DFT results

N-doped Si (Fd-3m, 9.2×10²⁰ cm⁻³, 1.85 at.% substitutional N), periodic array of neutral dopants, at the undoped r2SCAN lattice, a competing form, site symmetry -43m | r2SCAN (remark: not checked against measurements) | energy above the most stable configuration (3m site symmetry): 0.08 eV | ⟨d_NN⟩ around N: 2.065 Å | off-site displacement of the nitrogen atom: 0.00 Å
Ge-doped 4H-SiC (P6₃mc, 1.56% of C sites substituted, 7.6×10²⁰ cm⁻³), periodic array of neutral dopants, site beside 4 Si (quasi-cubic), at the undoped r2SCAN lattice, a competing form, moved to the site beside 4 Si (hexagonal), site symmetry 3m | r2SCAN (remark: not checked against measurements) | energy above the most stable configuration (3m site symmetry): 0.01 eV | ⟨d_NN⟩ around Ge: 2.160 Å | shortest bond length around Ge: 2.156 Å | longest Ge nearest-neighbor bond length: 2.174 Å | off-site displacement of the germanium atom: 0.00 Å
hexagonal ZnO (P63mc) in which Sb substitutes for 1.39% of the Zn (dopant concentration 5.9×10²⁰ cm⁻³), periodic array of neutral dopants, at the undoped r2SCAN lattice, a competing form, site symmetry 1 | r2SCAN (remark: not checked against measurements) | energy above the most stable configuration (3m site symmetry): -0.03 eV | ⟨d_NN⟩ around Sb: 2.111 Å | shortest bond length around Sb: 2.044 Å | longest Sb nearest-neighbor bond length: 2.148 Å | off-site displacement of the antimony atom: 0.27 Å
Al-doped 4H-SiC (P6₃mc, 3.0×10²¹ cm⁻³, 6.25% of C sites substituted), periodic array of neutral dopants, site beside 4 Si (hexagonal), at the undoped r2SCAN lattice, a competing form, moved to the site beside 4 Si (quasi-cubic), site symmetry 3m | r2SCAN (remark: not checked against measurements) | energy above the most stable configuration (3m site symmetry): 0.10 eV | ⟨d_NN⟩ around Al: 2.163 Å | shortest bond length around Al: 2.141 Å | longest Al nearest-neighbor bond length: 2.171 Å | off-site displacement of the aluminum atom: 0.12 Å
N-substituted 3C-SiC (F-43m) at a doping level of 1.5×10²¹ atoms/cm³ (3.12% of Si lattice positions), periodic array of neutral dopants, at the undoped r2SCAN lattice, a competing form, site symmetry -43m | r2SCAN (remark: not checked against measurements) | energy above the most stable configuration (3m site symmetry): 0.41 eV | ⟨d_NN⟩ around N: 1.747 Å | off-site displacement of the nitrogen atom: 0.00 Å
4H-SiC (P63mc) with P on 0.781% of the Si sites (3.8×10²⁰ cm⁻³), periodic array of neutral dopants, site beside 4 C (quasi-cubic), at the undoped r2SCAN lattice, a competing form, moved to the site beside 4 C (hexagonal), site symmetry 3m | r2SCAN (remark: not checked against measurements) | energy above the most stable configuration (3m site symmetry): 0.04 eV | ⟨d_NN⟩ around P: 1.827 Å | shortest bond length around P: 1.824 Å | longest P nearest-neighbor bond length: 1.835 Å | off-site displacement of the phosphorus atom: 0.00 Å
4H-SiC (P63mc) with P on 2.08% of the C sites (1.0×10²¹ cm⁻³), periodic array of neutral dopants, site beside 4 Si (hexagonal), at the undoped r2SCAN lattice, a competing form, moved to the site beside 4 Si (quasi-cubic), site symmetry 3m | r2SCAN (remark: not checked against measurements) | energy above the most stable configuration (3m site symmetry): 0.02 eV | ⟨d_NN⟩ around P: 2.147 Å | shortest bond length around P: 2.147 Å | longest P nearest-neighbor bond length: 2.148 Å | off-site displacement of the phosphorus atom: 0.02 Å
Te-doped 4H-SiC (P6₃mc, 1.56% of Si sites substituted, 7.6×10²⁰ cm⁻³), periodic array of neutral dopants, site beside 4 C (hexagonal), at the undoped r2SCAN lattice, a competing form, moved to the site beside 4 C (quasi-cubic), site symmetry m | r2SCAN (remark: not checked against measurements) | energy above the most stable configuration (3m site symmetry): 0.01 eV | ⟨d_NN⟩ around Te: 2.134 Å | shortest bond length around Te: 2.101 Å | longest Te nearest-neighbor bond length: 2.230 Å | off-site displacement of the tellurium atom: 0.36 Å